Crystal  System  Method  Remark  E_B(Si 2p3/2) (adsorbate-free surface E_vac = 0, calibrated to one experimental line) [eV]  E_B(Si 2p3/2) − E_B(substrate Si 2p3/2) [eV]
clean β-Si3N4(0001) slab  surface Si atom (bonded to 3 N, and to C of the adsorbate; 0.2 Å below the adsorbate-free surface's top heavy atom) beside reacted dicobalt hexacarbonyl tert-butylacetylene (split into C12H9Co2O6 (on N and Si) and H (on N)), at a coverage of 0.67/nm²  PBEsol ΔSCF on r2SCAN+rVV10 geometries  its lab check passed, but had no case like this; the surface is metastable, as it has a lower form; other products may be lower  107.16  0.43